First-principles data

| compound | symmetry | case | theory | result |
|---|---|---|---|---|
| monoclinic Ga₂Al₄N₃As₃ | Cm, no. 8 | - | GGA-PBEsol | density of states within about 0.4 eV of the Fermi level 0.087 states/eV per atom |
| orthorhombic CoNi₃Si₈ | Cmmm, no. 65 | +0.75% biaxial strain in the (010) plane | r²SCAN | density of states within about 0.4 eV of the Fermi level 0.169 states/eV per atom; energy relative to the unstrained cell 0.976 meV/atom; mean in-plane stress, positive in tension 1.580 GPa |
| monoclinic Sn₃As₂Se₃Te₃ | C2/m, no. 12 | - | r²SCAN | density of states within about 0.4 eV of the Fermi level 0.339 states/eV per atom |
| cubic LaNi₇O₁₂ | Im3̄, no. 204 | at 6 GPa | GGA-PBEsol | density of states within about 0.4 eV of the Fermi level 0.670 states/eV per atom; spin polarisation near the Fermi level -18.95 %; largest spin moment on one atom 0.434 μB |